First-principles data

1. HfTiSi2 (P21/m), (010) surface, 7.3 Å film: DFT (LDA) specific surface energy 2.23 J/m^2
2. MgCdZnO3 (Imm2), (100) facet, 6.7 Å thick film: DFT-PBEsol specific surface energy 1.06 J/m^2
3. In5AlTe6, sheet: rSCAN (remark: doubtful) EA 3.72 eV
4. rubidium hexafluorostannate (P-3m1), (10-10) facet, 16.1 Å thick film: DFT (LDA) IP 7.50 eV
5. ordered Al0.5Ga0.5N (P-4m2), (100) facet, 14.1 Å thick film: r²SCAN+D3(BJ) specific surface energy 2.52 J/m^2
6. PbSe, (001) film, about 9 Å thick: DFT-PBEsol cell length a 4.363 Å, nearest-neighbor distance averaged over all atoms 2.950 Å, vertical height h between the lowest and highest atoms 5.970 Å
7. SrAu2As2 (P4/nmm): revPBE+D3(BJ) density of states within about 0.2 eV of the Fermi energy 0.372 states/eV per atom
8. AgCu (C2/m), (001) facet, 12.9 Å thick film: vdW-DF-C09 workfunction 4.39 eV